DFT results

## CuBi4Te7 (space group P-3m1), tin substitutional on bismuth (site 2 of 2), 1 out of 12
r2SCAN+D3(BJ) results
substitution energy E_sub: 0.18 eV

## Be3Zn3SeTe5 (space group P3m1), antimony substitutional on tellurium (site 5 of 5), 1 out of 15
BEEF-vdW results
substitution energy E_sub: 1.25 eV

## Ti2Ru3Ir3Al4 (space group Imm2), Fe substituting for Ir (next to 6 Al, 4 Ir, 2 Ru and 2 Ti), 1 in 6
PBEsol results
substitution energy E_sub: 1.28 eV

## SnGe5 (space group P1), antimony substitutional on tin (site 2 of 2), 1 out of 6
r²SCAN results
substitution energy E_sub: 0.63 eV

## Sc4ZrRh5 (space group P4/mmm), tantalum substitutional on zirconium, 1 out of 4
PBEsol results
substitution energy E_sub: 0.96 eV

## δ′-NbN, barium substitutional on niobium, 1 out of 24
LDA results
remark: doubtful: it includes the strain energy of another functional's geometry
substitution energy E_sub: 5.25 eV

## TaVO5 (space group Pnma), hydrogen substitutional on oxygen (site 1 of 4), 1 out of 20
r²SCAN results
substitution energy E_sub: 4.47 eV

## HfGeS (space group P4/nmm), aluminum substitutional on germanium, 1 out of 8
PBEsol results
substitution energy E_sub: 0.02 eV

## Sc5Si3 (space group P63/mcm), tungsten substitutional on scandium (15-fold site), 1 out of 30
HSE06 results
substitution energy E_sub: 2.08 eV

## ScZrP2 (space group R-3m), hafnium substitutional on zirconium, 1 out of 7
HSE06 results
substitution energy E_sub: 0.23 eV

## ordered AgTe0.5S0.5 (space group P1), zinc substitutional on silver (site 3 of 4), 1 out of 16
PBEsol results
substitution energy E_sub: 0.03 eV

## MgAgAs-type TiPtGe, magnesium substitutional on germanium, 1 out of 8
PBEsol results
substitution energy E_sub: 1.94 eV

## Rb2NaHgF6 (space group Fm-3m), cadmium substitutional on mercury, 1 out of 4
LDA results
remark: doubtful: it includes the strain energy of another functional's geometry
substitution energy E_sub: -1.67 eV

## CuBC4N4 (space group P-43m), Ru substituting for Cu, 1 in 4
r2SCAN+D3(BJ) results
substitution energy E_sub: 2.34 eV

## AlB2-type TiB2 (space group P6/mmm), Pt substituting for Ti, 1 in 8
optB88-vdW results
remark: doubtful: it includes the strain energy of another functional's geometry
substitution energy E_sub: 5.32 eV

## Ir2PdSn4 (space group R-3m), Pb substituting for Sn (6-fold site), 1 in 16
PET-OMat-S (machine-learned potential) results
substitution energy E_sub: 0.64 eV

## LaScGa2 (space group P4/mmm), strontium substitutional on lanthanum, 1 out of 8
r²SCAN results
substitution energy E_sub: 0.61 eV

## AgPbAsS3 (space group P21/c), P substituting for S (3-fold site), 1 in 12
HSE06 results
remark: doubtful: it includes the strain energy of another functional's geometry
substitution energy E_sub: 1.77 eV

## HfTi2GeO8 (space group Cm), zirconium substitutional on titanium (5-fold site), 1 out of 6
vdW-DF-C09 results
remark: doubtful: it includes the strain energy of another functional's geometry
substitution energy E_sub: -0.72 eV

## B4P2AsSb (space group P-4m2), Te substituting for As, 1 in 8
optB88-vdW results
remark: doubtful: it includes the strain energy of another functional's geometry
substitution energy E_sub: 2.59 eV

## Ba2Ag4SbAs3 (space group C222), lead substitutional on arsenic (5-fold site), 1 out of 9
HSE06 results
remark: doubtful: it includes the strain energy of another functional's geometry
substitution energy E_sub: 1.32 eV

## GeSi2O6 (space group C2/c), vanadium substitutional on germanium, 1 out of 4
r²SCAN results
substitution energy E_sub: -1.83 eV

## Pt2Al3 (space group P-3m1), zinc substitutional on platinum, 1 out of 18
PBEsol results
substitution energy E_sub: 2.41 eV

## Hf2VPd2Ni2As4 (space group Pm), indium substitutional on palladium (10-fold site), 1 out of 6
MACE-MPA-0 (machine-learned potential) results
substitution energy E_sub: 1.76 eV

## MgPb3S2Se2 (space group R3m), germanium substitutional on lead (next to 6 S), 1 out of 12
optB88-vdW results
remark: doubtful: it includes the strain energy of another functional's geometry
substitution energy E_sub: 0.76 eV

## Ba5SSe4 (space group Immm), P substituting for Se (site 2 of 2), 1 in 20
optB88-vdW results
remark: doubtful: it includes the strain energy of another functional's geometry
substitution energy E_sub: 3.25 eV

## In5GaP5Sb (space group Pmm2), Se substituting for P (site 3 of 5), 1 in 20
MACE-MPA-0 (machine-learned potential) results
substitution energy E_sub: -0.35 eV

## MgHf2In3 (space group Cmmm), lithium substitutional on magnesium, 1 out of 6
PBEsol results
substitution energy E_sub: -0.15 eV

## A15 Nb3Si, gold substitutional on silicon, 1 out of 8
MACE-MPA-0 (machine-learned potential) results
substitution energy E_sub: 1.19 eV

## CaCo2Ga3 (space group Cmcm), lithium substitutional on gallium (9-fold site), 1 out of 12
PBEsol results
substitution energy E_sub: 0.97 eV

## ZrFe3Ge2 (space group P63/mmc), Ni substituting for Fe (14-fold site), 1 in 18
r²SCAN results
substitution energy E_sub: 0.52 eV

## ZnInSn (space group F-43m), Al substituting for Zn, 1 in 8
SevenNet-l3i5 (machine-learned potential) results
substitution energy E_sub: 0.05 eV